NbO<sub>2</sub>I [P2<sub>1</sub>/m]
functional: r2SCAN+rVV10
static k value: 14

Na<sub>4</sub>Al<sub>3</sub>Ge<sub>3</sub>O<sub>12</sub>I [P-43n]
functional: r2SCAN
static k value: 5

LiHgB<sub>3</sub>O<sub>6</sub> [P2<sub>1</sub>/c]
functional: HSE06
static k value: 5

RbPb2Br5 [I4/mcm]
functional: r2SCAN+rVV10
static k value: 29

rubidium hexafluoroantimonate [R-3]
functional: r2SCAN
static k value: 5

BaCoIO<sub>6</sub> [P312]
functional: r2SCAN
static k value: 10

potassium sodium hexafluorosilicate [R3]
functional: r2SCAN
static k value: 6

InBAs<sub>2</sub> [I-42d]
functional: r2SCAN
static k value: 14

La2(CN2)3 [R-3c]
functional: r2SCAN
static k value: 9

CdAlSbTe [R3m]
functional: r2SCAN
static k value: 11

Ti<sub>2</sub>O<sub>3</sub>(TeO<sub>3</sub>) [P2<sub>1</sub>]
functional: r2SCAN+D4
static k value: 50

CsBa<sub>2</sub>GeS<sub>4</sub>Cl [P2<sub>1</sub>/c]
functional: r2SCAN+rVV10
static k value: 10

LiSc<sub>2</sub>H<sub>3</sub>O<sub>2</sub> [R3m]
functional: r2SCAN
static k value: 24

P2O5 [Fdd2]
functional: r2SCAN
static k value: 5

K<sub>2</sub>NaB<sub>3</sub>O<sub>6</sub> [C2/c]
functional: r2SCAN
static k value: 6

Na<sub>4</sub>Nb<sub>3</sub>SbO<sub>12</sub> [R3c]
functional: r2SCAN
static k value: 42

Pb<sub>4</sub>O<sub>3</sub>I<sub>2</sub> [C222]
functional: r2SCAN+rVV10
static k value: 33

copper nitride [Pm-3m]
functional: r2SCAN
static k value: 13

SnIBr [P21/c]
functional: r2SCAN+rVV10
static k value: 20

HgTi(BO3)2 [R-3]
functional: r2SCAN+D4
static k value: 18

silver tetracyanoborate [P-43m]
functional: r2SCAN
static k value: 3

cesium lithium molybdate [Cm]
functional: r2SCAN+rVV10
static k value: 6

MgCdF<sub>4</sub> [Cmc2<sub>1</sub>]
functional: r2SCAN
static k value: 12

CsIO2F2 [Pca21]
functional: r2SCAN+rVV10
static k value: 6